{"formula": "AgLaYZn", "sg": "P4mm, no. 99", "xc": "HSE06", "density of states within about 0.2 eV of the Fermi level [states/eV per atom]": 0.640, "mean Fermi velocity [10⁵ m/s]": 3.735}
{"formula": "(10-10) Mg3Pd2PtY3 surface", "sg": "P-62m, no. 189", "case": "6.3 Å film", "xc": "HSE06", "density of states within about 0.2 eV of the Fermi level [states/eV per atom]": 0.626}
{"formula": "Ir5Rh4", "sg": "I4/mmm, no. 139", "xc": "r2SCAN+SOC", "density of states within about 0.2 eV of the Fermi level [states/eV per atom]": 0.962}
{"formula": "(10-10) AgAuPd2Sn4 surface", "sg": "P-3m1, no. 164", "case": "10.8 Å film", "xc": "LDA", "density of states within about 0.2 eV of the Fermi level [states/eV per atom]": 0.475}
{"formula": "(100) BaPd2Sb2 surface", "sg": "P4/nmm, no. 129", "case": "9.4 Å film", "xc": "HSE06", "density of states within about 0.2 eV of the Fermi level [states/eV per atom]": 0.392}
{"formula": "(11-20) CoGePt surface", "sg": "P3m1, no. 156", "case": "4.0 Å film", "xc": "HSE06", "density of states within about 0.2 eV of the Fermi level [states/eV per atom]": 0.289, "spin polarisation near the Fermi level [%]": 28.18, "largest spin moment on one atom [μB]": 2.327}
{"formula": "(10-10) CuGe2Mg3Y3 surface", "sg": "P-62m, no. 189", "case": "6.2 Å film", "xc": "r2SCAN+D3(BJ)", "remark": "doubtful", "density of states within about 0.2 eV of the Fermi level [states/eV per atom]": 0.554}
{"formula": "(110) AgScZn2 surface", "sg": "F-43m, no. 216", "case": "4.5 Å film", "xc": "HSE06", "remark": "doubtful", "density of states within about 0.2 eV of the Fermi level [states/eV per atom]": 0.366}